Simulation summary

## ThCr2Si2-type Ir2LaSi2(100) surface, 4.1 Å thin film
DFT-PBE results
work function: 4.06 eV

## NZr(10-10) surface [P6_3/mmc, hexagonal], 8.2 Å thin film
DFT-PBEsol results
work function: 3.97 eV
expt.: NZr (Fm-3m): work function 3.9 eV

## Hf4AgIn [C2/m], (100) surface, 11.6 Å film
DFT-PBE results
work function: 3.92 eV

## Ta, film with its surfaces parallel to the (111) planes, roughly 10 angstroms thick
DFT-PBEsol results
work function: 3.91 eV

## HfN2Ti(10-10) surface [P-3m1, trigonal], 10.5 Å thin film
DFT-r2SCAN results
work function: 4.08 eV

## As4FeNi(11-20) surface [R-3m, rhombohedral], 4.1 Å thin film
DFT (LDA) results
remark: doubtful
work function: 4.87 eV

## rammelsbergite (As2Ni) [Pnnm, orthorhombic], (100) face, 11.8 Å thin film
DFT (LDA) results
work function: 4.80 eV

## CNb, film with its surfaces parallel to the (001) planes, thickness ~11 Å, Sc replacing the outermost Nb atoms
DFT-PBE results
work function: 3.27 eV